Calculated properties

Within mBJ, YLuTa<sub>2</sub>O<sub>8</sub> in C2 (remark: doubtful) is found to have an electron effective mass m* of 2.10 m_0. In<sub>2</sub>Ga<sub>3</sub>AsN<sub>4</sub> in P1 ([001] axis strained uniaxially by +2.4%) was studied in DFT (PBEsol) (remark: doubtful: the gap is so narrow that the bands may be inverted), where its electron effective mass m* equals 0.03 m_0. Within GLLB-SC, BaPSe<sub>3</sub> in P2<sub>1</sub>/c (remark: doubtful) is found to have an electron effective mass m* of 2.13 m_0. MgZn<sub>2</sub>O<sub>3</sub> in P3m1 (-3% [1-100] uniaxial strain, lateral dimensions fixed) was studied in DFT (PBEsol), where its electron effective mass m* equals 0.22 m_0.